optB88-vdW//r2SCAN+rVV10 gives the reaction [C6H6N]* + MoO2Cl2 → Cl* + [C6H6N]MoO2Cl at a full inhibitor layer of aniline (bound by aniline + OH* → C6H6N* + H2O; 3.9 per nm²), less one molecule per cell, on amorphous Ta2O5 with 4.7 OH per nm² (1.27 nm² cell) (remark: not checked against measurements; in the adsorbed product the ligand only bridges to the surface; one patch of a glass that a learned potential made; the slab has a lower form) an energy of the adsorbed products relative to the separated reactants of -0.56 eV.
r2SCAN+rVV10//rev-vdW-DF2 gives the reaction MoCpCl2* → MoCpCl* + Cl* on Mo(110) (remark: this method puts whole depositions too far uphill) a ΔE of reaction with adsorbates at infinite separation of -0.75 eV.
RPBE//rev-vdW-DF2 gives the reaction IrO(Cp)* → Ir(Cp)* + O* on Ir(211) (remark: this method puts whole depositions too far uphill) a ΔE of reaction with adsorbates at infinite separation of -1.02 eV.
rev-vdW-DF2 predicts that the reaction Ru(Cp)* → Ru* + (Cp)* on Ru(10-11) (remark: this method puts whole depositions too far uphill) has a ΔE of reaction with adsorbates at infinite separation of -0.21 eV.